Simulation summary

crystal & symmetry & case & functional & remark & result \\
\hline
4H-SiC & P6$_{3}$mc, hexagonal & As$_\text{i}$, dopant-favourable growth limit, μ_As − μ_As(elemental) = 0 eV & r2SCAN with HSE06 band edges & a lower state may be missing; the guest may have taken a host atom's site; an unsure finite-size correction; not checked against measurements & formation energy with Fermi level at valence band top (charge +5) 4.24 eV \\
Hf(CH$_{3}$)$_{2}$* dissociation to Hf(CH$_{2}$)(CH$_{3}$)* + H* on the HfN(100) surface exposing both Hf and N & - & - & rev-vdW-DF2 & this method puts whole depositions too far uphill; the program warned about an electronic state & reaction energy (each species adsorbed separately) 0.13 eV \\
Ga$_{2}$O$_{3}$ in the amorphous state & - & Ga atom (neighbours O at 1.86, 1.88, 1.91, 1.94 and 2.07 Å; nearest metal Ga at 2.80 Å; 2.57 Å from the defect) at interstitial H (charge +1; as a hydroxyl; nearest metals Ga at 2.5 Å, Ga at 2.6 Å, Ga at 2.6 Å, Ga at 3.2 Å and Ga at 3.3 Å) & DFT-r2SCAN & such values missed their lab check; a learned potential made the glass & quadrupole coupling C_Q of ⁷¹Ga -22.9 MHz; field-gradient asymmetry η 0.57 \\
CCHCHC(O)CHC(ads) → CCHC(O)CHCC(ads) + H(ads) on the Mo(110) surface & - & - & r2SCAN+rVV10//rev-vdW-DF2 & not checked against measurements & reaction energy (each species adsorbed separately) -0.15 eV \\
HfZrO$_{4}$ & Pc, monoclinic & C$_\text{O}$, polar orthorhombic, layer-by-layer Hf/Zr ordering on (001), defect charge +2, O site (nearest neighbors: 2 Hf at 2.12–2.24 Å, 2 Zr at 2.15–2.26 Å) & DFT-r2SCAN & - & Bader charge of O (mean over 2 atoms 2.0 Å from the defect's centre) -1.23 e; Bader charge of Hf (one atom 2.1 Å from the defect's centre) 2.50 e; Bader charge of Zr (one atom 2.2 Å from the defect's centre) 2.53 e; Bader charge of O (mean over 2 atoms 2.6 Å from the defect's centre) -1.35 e; Bader charge of O (one atom 2.7 Å from the defect's centre) -1.35 e; Bader charge of Zr (one atom 2.7 Å from the defect's centre) 2.66 e \\
alpha-Al$_{2}$O$_{3}$ & R-3c, rhombohedral & O$_\text{i}$, charge 0, C2 symmetry, local vibrational mode: the only one, mainly a stretch of O-O & PBEsol at r2SCAN's lattice & its lab check passed, but had no case like this & harmonic wavenumber 972 cm-1 \\
hydroxylated monoclinic HfO2(001), with 7.6 bridging OH per nm² & - & band of the O-H stretch of hydrogen-bonded OH bonded to two Hf (the lower in wavenumber of 2 such; one mode per cell) at the reacting site after the step O-H* + HfCl4 → O-HfCl3* + HCl, 1.1 nm² cell & rev-vdW-DF2 & such values missed their lab check in r2SCAN+rVV10; the product may have lower forms & harmonic wavenumber 2848 cm-1 \\
NBN(ads) → BN(ads) + N(ads) on the Ir(111) surface & - & - & optB88-vdW//rev-vdW-DF2 & not checked against measurements & reaction energy (each species adsorbed separately) -0.38 eV \\
S-decorated O vacancy near the interface of amorphous SiO$_{2}$ on amorphous InGaZnO$_{4}$ (interface model 2) & - & at a depth of 1.3 Å in amorphous InGaZnO$_{4}$ from interface 2 & DFT-HSE06 & one site in one model; not checked against measurements & binding energy (positive if bound) relative to a free S atom (charge 0 before and after) 4.17 eV \\
the reaction SiH3SiHSiH3* → SiH3SiH* + SiH3* on Si-terminated IrSi(011) (axes b < a < c) & - & - & harmonic transition-state theory on RPBE//rev-vdW-DF2 & - & log10 of the backward rate constant in s⁻¹ (300 °C, per site at unit coverages) 0.8 \\
polar Pca2₁ ZrO$_{2}$ containing Al on 6.25% of cation sites together with compensating O-site vacancies on 1.56% of O sites & - & one Zr$_{30}$Al$_{2}$O$_{63}$ quasi-random supercell as a single-domain (001) film, equibiaxial strain of 0%, Voigt axes set with 1 on the long axis and 3 on the polarization vector counted from the fluorite structure & r2SCAN+rVV10 & not checked against measurements & elastic constant C11 317 GPa; elastic constant C22 380 GPa; elastic constant C33 392 GPa; elastic constant C23 131 GPa; elastic constant C13 100 GPa; elastic constant C12 126 GPa \\
melonite (NiTe$_{2}$) & - & relaxed using the r2SCAN functional & r2SCAN with spin–orbit coupling & without dispersion, so weakly bound layers or chains may lie too far apart & product ρλ of resistivity and mean free path (constant mean free path, along a) 15.4 ×10⁻¹⁶ Ω m²; product ρλ of resistivity and mean free path (constant mean free path, along c) 15.6 ×10⁻¹⁶ Ω m²; product ρλ of resistivity and mean free path (constant mean free path, from the conductivity's mean over directions) 15.5 ×10⁻¹⁶ Ω m² \\
5-layer MoS$_{2}$ slab with the stacking sequence AbA BcB AbA BcB AbA & - & site letters run upward through the stack, cations lowercase and anions uppercase & DFT (LDA) & not checked against measurements & valence band maximum relative to the vacuum above -5.366 eV; conduction band minimum relative to the vacuum above -4.553 eV \\
t-Hf$_{0.5}$Zr$_{0.5}$O$_{2}$:Gd (P42/nmc) with 6.25% Gd on the cation sublattice and 1.56% charge-compensating V_O on the O sublattice & - & lattice-matched to the polar phase's (111) plane under -1% biaxial strain, own minimum-energy orientation, cation disorder from a single Hf$_{15}$Zr$_{15}$Gd$_{2}$O$_{63}$ SQS & r2SCAN+rVV10 & not checked against measurements; 4f levels left out & calculated band gap (counting any defect levels) 4.5 eV \\
InGaZnO$_{4}$ & P2/m, monoclinic & F$_\text{i}$, Ga and Zn ordered in rows, charge -1, Cs symmetry, local vibrational mode: the 3rd highest of 3, mostly of atoms other than the defect's F & DFT-r2SCAN & may lie within the host's longitudinal optical band & share of the mode's kinetic energy (on an O 2.41 Å from the defect's F) 0.73; share of the mode's kinetic energy (on a nearby Ga) 0.06; share of the mode's kinetic energy (on the defect's F) 0.05 \\
hydroxylated (0001) surface of wurtzite ZnO with 5.6 bridging OH groups per nm² & - & reaction O-H* + HfCl4 → O-HfCl3* + HCl, in-plane cell area 1.08 nm² & ωB97M-V//r2SCAN+rVV10 & r2SCAN+rVV10 missed its lab check on barriers; includes a rearrangement of the surface; other bonds change too; the polar slab has an unscreened field & activation barrier (from the adsorbed state) 0.93 eV \\
the reaction CH3NCH2* → CH3NCH* + H* on Si-terminated NiSi2(111) & - & - & rev-vdW-DF2 & - & C-H distance in the transition state (breaking bond) 1.70 Å; magnitude of the transition state's imaginary frequency (rigid slab) 776 cm-1; net Bader charge on the adsorbate in the transition state -1.40 e; zero-point correction to the forward barrier -0.15 eV \\
the aqueous cleavage of the B-O bond of [B(OH)F2-OSiH3]⁻ (a cluster model of borosilicate glass) by water (helped by H3PO4) & - & 3 further explicit waters, etchant at 1 mol/L, dissociative path & PBE0-D3(BJ)/SMD//B3LYP-D4 & this method missed its lab check; the change with temperature is unreliable & log10 of the Eyring rate per bond in s⁻¹ (80 °C, 1 mol/L of etchant) 1.4; log10 of the Eyring rate per bond in s⁻¹ (160 °C, 1 mol/L of etchant) 1.8 \\
TaRhP & Pnma & r2SCAN structure, axes b < a < c & DFT-PBEsol & - & ballistic conductance per area (across the (001) plane) 0.495 ×10¹⁵ S/m²; ballistic conductance per area (across the (100) plane) 0.481 ×10¹⁵ S/m²; ballistic conductance per area (across the (010) plane) 0.495 ×10¹⁵ S/m²; ballistic conductance per area (across the (110) plane) 0.487 ×10¹⁵ S/m²; ballistic conductance per area (across the (101) plane) 0.479 ×10¹⁵ S/m²; ballistic conductance per area (across the (011) plane) 0.499 ×10¹⁵ S/m² \\
wurtzite GaN doped with 16.7% Dy on the cation sites & - & 0 GPa, one Ga$_{40}$Dy$_{8}$N$_{48}$ quasirandom supercell, lowest of the unconstrained ferroelectric switching paths found, 48 formula units & HSE06 on r2SCAN+rVV10 geometries & 4f levels left out & calculated band gap (at the transition state) 2.8 eV \\
gas-phase electron-impact dissociative ionization ZnFBr + e⁻ → Br⁺ + ZnF + 2e⁻ & - & - & B2GP-PLYP-D3(BJ)//ωB97X-D3(BJ) & not checked against measurements & thermochemical threshold energy at 0 K 15.46 eV \\
MoF6 & Pnma & - & RPBE//rev-vdW-DF2 & has imaginary modes; on a k-mesh that can miss the band edges & calculated band gap 4.1 eV \\
TiAl3 & I4/mmm & F migration by the interstitial mechanism, in the slowest direction, along [001] & RPBE + harmonic transition-state theory on rescaled r2SCAN geometries and vibrations & not checked against measurements & log10 of the diffusivity in m²/s (100 °C) -14.7; log10 of the diffusivity in m²/s (400 °C) -11.0; log10 of the diffusivity in m²/s (800 °C) -9.3; activation energy of diffusion (Arrhenius slope at 400 °C) 0.62 eV; log10 of the diffusion prefactor D0 in m²/s (400 °C) -6.4 \\
gaseous MgCp(SMe)⁺ & - & doublet, cation of: (cyclopentadienyl)(methanethiolato)magnesium & ωB97X-D3(BJ) & - & shortest Mg-C distance (center to ligand) 2.237 Å; longest Mg-C distance (center to ligand) 2.248 Å; Mg-S distance 2.461 Å; Cp-Mg-S angle 169 degrees \\